DFT results

Crystal; Functional; Ramsey time T2* [µs]; Hahn-echo time T2 [ms]
NV⁻ in diamond at (−1.5, +1.5, 0)% strain, 3.55% ¹³C; r2SCAN hyperfine tensors in a cluster-correlation expansion; 0.339; 0.282